DFT results

We ran optPBE-vdW on 1T-vanadium disulfide and found that its density of states within about 0.4 eV of the Fermi level is 0.626 states/eV per atom, its spin polarisation near the Fermi level is 11.05 % and its largest spin moment on one atom is 0.592 μB.
We ran r²SCAN+D3(BJ)-ATM on LaTiAlGe2 [No. 119] and found that its density of states within about 0.4 eV of the Fermi level is 0.716 states/eV per atom.